crystal  space group  case  functional  remark  result
AuCoO2(11-20) slab  R-3m, No. 166  thickness t = 10.0 Å  r2SCAN+rVV10  -  maximum spin magnetic moment on a single atom 2.627 μ_B
V3CoNi2  P4/mmm  (110) surface, 3.5 Å film  HSE06 hybrid DFT  doubtful: it includes the strain energy of another functional's geometry  specific surface energy 2.82 J m⁻²
Ta2VFe  Fm-3m  (110) surface, 6.5 Å film  HISS  doubtful: it includes the strain energy of another functional's geometry  specific surface energy 3.03 J m⁻²
InSb-IV  Cmcm, No. 63  -  HSE06 hybrid DFT  -  density of electronic states g(E) within roughly 0.4 eV on either side of the Fermi level 0.309 states/eV per atom
Nb12InSb3  Pmmm, No. 47  -  DFT (PBEsol)  -  density of electronic states g(E) within roughly 0.4 eV on either side of the Fermi level 0.975 states/eV per atom
Sr2TcO4  I4/mmm, No. 139  -  SevenNet-l3i5 (machine-learned potential)  -  ΔEf -2.29 eV per atom
Hf9In2Al  P4/mmm, No. 123  point defect H_i^×, 24-atom simulation cell  DFT (PBEsol)  -  density of electronic states g(E) within roughly 0.4 eV on either side of the Fermi level 0.753 states/eV per atom
Y4AsPSe2  P2/m, No. 10  point defect S_P, substituted fraction x = 1/4  r2SCAN meta-GGA  -  cell parameter a 7.018 Å; b lattice parameter 4.052 Å; cell length c 7.096 Å; average distance from the dopant site to its 6 nearest neighbors 2.817 Å; ΔV/V (per-atom volumes) -0.427 %
MgZn3Ga2  Immm  In substituting for Mg, 1 in 6  PET-OMat-S (machine-learned potential)  -  substitutional energy 0.76 eV
LuSi2NbO8  I-4, No. 82  point defect Al_Si (site 2 of 2), substituted fraction x = 1/8  SevenNet-0 (machine-learned potential)  -  substitutional energy 0.95 eV
Hf4CN3(11-20) slab  P-3m1, No. 164  thickness t = 7.9 Å  r2SCAN meta-GGA  -  computed band-gap energy 0.00 eV
Nb2ReS8Ta  Imm2, orthorhombic  neutral rhenium antisite on the sulfur site (site 2 of 4), relative to the pure elements, supercell of 24 atoms  PET-OMAD-S (machine-learned potential)  doubtful: it includes the strain energy of another functional's geometry  ΔEf 4.80 eV
HfS3  -  sheet  SevenNet-l3i5 (machine-learned potential)  -  highest zone-center phonon frequency of the computed cell 485.2 cm⁻¹
IrRh3  I4/mmm, No. 139  point defect Ru_Rh (site 1 of 2), substituted fraction x = 1/24  SevenNet-0 (machine-learned potential)  -  substitutional energy 0.14 eV
ScZrRuIn  P4mm  -  r2SCAN meta-GGA  -  cell parameter a 3.246 Å; cell length c 7.399 Å; density 7.499 g cm⁻³; mean nearest-neighbour distance 2.862 Å; separation of the closest pair of atoms 2.766 Å
FeNi2  P-62m  -  DFT (PBEsol)  -  c13 121.3 GPa; c33 398.3 GPa; c44 46.16 GPa; maximum spin magnetic moment on a single atom 2.657 μ_B; νH 0.336; polycrystalline P-wave velocity 6.015 km s⁻¹
ScAl3N4  Amm2, No. 38  point defect As_N (next to 4 Al), substituted fraction x = 1/32  HSE06 hybrid DFT  -  cell parameter a 3.195 Å; b lattice parameter 6.441 Å; cell length c 9.062 Å; average distance from the dopant site to its 4 nearest neighbors 2.323 Å; ΔV/V (per-atom volumes) 2.437 %
V6AlSn  Pm-3, No. 200  point defect Zn_Al, substituted fraction x = 1/4  PET-OMat-S (machine-learned potential)  -  substitutional energy 0.88 eV
Pt3TeS2Se3  P3m1  neutral Pt vacancy (next to 3 Se and 3 Te), 36-atom cell  HSE12s  -  density of electronic states g(E) within roughly 0.4 eV on either side of the Fermi level 0.140 states/eV per atom
YCuP(110) slab  I4_1md, No. 109  thickness t = 5.5 Å  mTASK  -  IP 2.76 eV
Y2FeIr4P3  P-4m2, No. 115  point defect Cr_Fe, substituted fraction x = 1/4  SevenNet-l3i5 (machine-learned potential)  -  substitutional energy -0.01 eV
Mg8SiSn3  Pm-3m  -  DFT (PBEsol)  -  atomic volume 24.4 Å^3/atom
InAl3N3P  Pm, No. 6  point defect Sb_P, substituted fraction x = 1/4  HSE06 hybrid DFT  -  computed widest gap in the density of states around EF 0.804 eV
CaTiF6(010) slab  C2/m, No. 12  thickness t = 11.6 Å  HISS  -  IP 11.22 eV
Ge3Si2C  P3m1  neutral Si-on-Ge antisite (next to 1 C), 54-atom cell, from the pure elements  DFT (PBEsol)  -  ΔEf -0.45 eV
Ga3AlNP3  P3m1, No. 156  point defect Al_Ga^× (next to 3 N and 1 P), 32-atom simulation cell  r2SCAN meta-GGA  -  average outward movement of the atoms coordinating the defect site -0.073 Å; maximum host-atom displacement Δr_max 0.085 Å
Hf3Zr3CN5  Pmm2, No. 25  -  WC  -  density of electronic states g(E) within roughly 0.4 eV on either side of the Fermi level 0.270 states/eV per atom
Sr2TeBr2  P-3m1  neutral Br vacancy, 30-atom cell  r2SCAN+D4  -  total magnetic moment per cell 1 μ_B; maximum spin magnetic moment on a single atom 0.038 μ_B
cotunnite-type EuCl2(010) slab  -  thickness t = 4.4 Å  HSE06 hybrid DFT  -  maximum spin magnetic moment on a single atom 6.931 μ_B
Hf3Co2Ga4  P-6, No. 174  -  vdW-DF2  doubtful: it includes the strain energy of another functional's geometry  ΔEf -0.31 eV per atom
Sc2NiAl  P4/mmm  (110) surface, 9.1 Å film  HSEsol  -  work function φ 3.75 eV
Co2MgAl  I4/mmm, No. 139  -  r2SCAN meta-GGA  -  density 5.796 g cm⁻³; mean nearest-neighbour distance 2.506 Å; average bond length from Al to its 8 closest atoms 2.506 Å